Formula, Space group, Case, Theory, Remark, Result, experimental value
In2Ga2Sb3As, R3m, -, DFT (LDA), -, density of states within about 0.2 eV of the Fermi level 0.079 states/eV per atom, -
CuS₂Sc₄Se, "P2/m, no. 10", -, DFT-PBEsol, -, density of states within about 0.2 eV of the Fermi level 0.603 states/eV per atom, -
AuNi₆Rh, "P4/mmm, no. 123", -, DFT-PBEsol, -, density of states within about 0.2 eV of the Fermi level 1.480 states/eV per atom; spin polarisation near the Fermi level -57.25 %; largest spin moment on one atom 0.794 μB; magnetocrystalline anisotropy (positive for an easy axis) 0.092 meV/atom; magnetocrystalline anisotropy per volume (positive for an easy axis) 1.261 MJ/m³; orbital moment of the most magnetic element 0.043 μB, -
CuGeZr, "I4/mmm, no. 139", -, DFT-PBEsol, -, density of states within about 0.2 eV of the Fermi level 0.310 states/eV per atom, -
BaMoSe3, Pm-3m, -, WC, -, density of states within about 0.2 eV of the Fermi level 0.697 states/eV per atom, -
CaIrSn2, Cmcm, +4.5% shear strain between [010] and [001], DFT (LDA), -, density of states within about 0.2 eV of the Fermi level 0.398 states/eV per atom, -
LiTi, "P4/nmm, no. 129", -, DFT-PBEsol, -, density of states within about 0.2 eV of the Fermi level 0.897 states/eV per atom; mean Fermi velocity 2.547 10⁵ m/s; shear modulus (Hill average) 16.35 GPa; Young's modulus (Hill average) 42.48 GPa; elastic constant C11 101.3 GPa; elastic constant C12 5.79 GPa, -
Al₂Rh₅U, "I4/mmm, no. 139", -, HISS, -, density of states within about 0.2 eV of the Fermi level 0.577 states/eV per atom, -
InNbRu₂, "Fm-3m, no. 225", -, DFT (LDA), -, density of states within about 0.2 eV of the Fermi level 0.109 states/eV per atom, -
CGa₂LaOs₂, "P4/mmm, no. 123", -, DFT-HSE06, -, density of states within about 0.2 eV of the Fermi level 0.447 states/eV per atom; shear modulus (Hill average) 114.3 GPa; Young's modulus (Hill average) 282.6 GPa; elastic constant C11 390.9 GPa; elastic constant C12 154.0 GPa; elastic constant C13 80.48 GPa, -
PtZn3, I4/mmm, -, DFT-r2SCAN, -, density of states within about 0.2 eV of the Fermi level 0.218 states/eV per atom; mean Fermi velocity 10.28 10⁵ m/s; shear modulus (Hill average) 57.17 GPa; Young's modulus (Hill average) 152.3 GPa; elastic constant C11 195.5 GPa; elastic constant C12 151.7 GPa, -
Al₂Pd, "Fm-3m, no. 225", at 8 GPa, DFT-r2SCAN, -, density of states within about 0.2 eV of the Fermi level 0.354 states/eV per atom; mean Fermi velocity 11.26 10⁵ m/s, -
MoNbS₂Se₂, "R3m, no. 160", at 3 GPa, DFT-HSE06, -, density of states within about 0.2 eV of the Fermi level 0.312 states/eV per atom, -
Cl₆Cs₂CuNi, "P-3m1, no. 164", on the lattice of Rb2CuNiCl6, TM, -, density of states within about 0.2 eV of the Fermi level 0.491 states/eV per atom; spin polarisation near the Fermi level -99.01 %; largest spin moment on one atom 1.531 μB, -
BiNbTi₂Zr₄, "Amm2, no. 38", -, vdW-DF, -, density of states within about 0.2 eV of the Fermi level 1.129 states/eV per atom, -
Mg5Pd4Pt, P4/mmm, -, DFT-r2SCAN, doubtful, density of states within about 0.2 eV of the Fermi level 0.254 states/eV per atom, -
HfSe₆SnZr, "P3m1, no. 156", -, DFT-PBEsol, -, density of states within about 0.2 eV of the Fermi level 0.392 states/eV per atom, -
CoCuNi₂Sn₄, "P3m1, no. 156", +1.12% shear strain between [0001] and [11-20], DFT-PBEsol, -, density of states within about 0.2 eV of the Fermi level 0.585 states/eV per atom; energy relative to the unstrained cell 0.502 meV/atom; shear stress 0.848 GPa, -
BaF₂Mg, "R-3m, no. 166", -, MS2, -, density of states within about 0.2 eV of the Fermi level 0.098 states/eV per atom, -
Cd₃SnTe₄, "Pm-3m, no. 221", +2.25% shear strain between [110] and [001], DFT-PBEsol, -, density of states within about 0.2 eV of the Fermi level 0.209 states/eV per atom; energy relative to the unstrained cell 0.831 meV/atom; shear stress 0.442 GPa, -
FeB-type SiTi, "Pnma, no. 62", -, N12, -, density of states within about 0.2 eV of the Fermi level 0.324 states/eV per atom, -
AgCuGeTe₄Zn, "I-4, no. 82", +2% biaxial strain in the (001) plane, SOGGA, -, "density of states within about 0.2 eV of the Fermi level 0.113 states/eV per atom; energy relative to the unstrained cell 3.413 meV/atom; mean in-plane stress, positive in tension 0.978 GPa", -
C₂LiMnO₆, "R-3, no. 148", -, vdW-DF-C09, -, density of states within about 0.2 eV of the Fermi level 0.536 states/eV per atom; spin polarisation near the Fermi level 100 %; largest spin moment on one atom 3.642 μB, -
Hg₃SSnTe₃, "P3m1, no. 156", -, WC, -, density of states within about 0.2 eV of the Fermi level 0.062 states/eV per atom, -
B2 PtTi, -, -, r2SCAN+rVV10, -, density of states within about 0.2 eV of the Fermi level 1.265 states/eV per atom; mean Fermi velocity 4.227 10⁵ m/s, -
L12 Fe3Ga, Pm-3m, "-2.25% uniaxial strain along [111], other dimensions held", r2SCAN+rVV10, -, "density of states within about 0.2 eV of the Fermi level 0.372 states/eV per atom; mean Fermi velocity 3.562 10⁵ m/s; spin polarisation near the Fermi level -50.05 %; largest spin moment on one atom 2.514 μB; energy relative to the unstrained cell 7.502 meV/atom; uniaxial stress, positive in tension -9.024 GPa", "unstrained Fe3Ga (Fm-3m): ordered moment = 1.5 μB (for Fe, 298 K, site A)"
CCoGeSc₂, "C2/m, no. 12", -, DFT-r2SCAN, -, density of states within about 0.2 eV of the Fermi level 0.533 states/eV per atom, -
Se₃Te₃TiZr₂, "P3m1, no. 156", -, DFT (LDA), -, density of states within about 0.2 eV of the Fermi level 0.322 states/eV per atom, -
Rb2AgRuF6, Fm-3m, -, BLYP, -, density of states within about 0.2 eV of the Fermi level 0.832 states/eV per atom; spin polarisation near the Fermi level -99.99 %; largest spin moment on one atom 0.797 μB, -
GaSiSnY, "P4/mmm, no. 123", +3% biaxial strain in the (110) plane, DFT-r2SCAN, -, "density of states within about 0.2 eV of the Fermi level 0.397 states/eV per atom; energy relative to the unstrained cell 15.29 meV/atom; mean in-plane stress, positive in tension 3.687 GPa", -
Cl₅O₂U₂, "Cmmm, no. 65", -, DFT-PBEsol, doubtful, density of states within about 0.2 eV of the Fermi level 1.669 states/eV per atom; spin polarisation near the Fermi level 100 %, -
Al₃Rh₂Ru, "P-3m1, no. 164", -, DFT-r2SCAN, -, density of states within about 0.2 eV of the Fermi level 0.185 states/eV per atom, -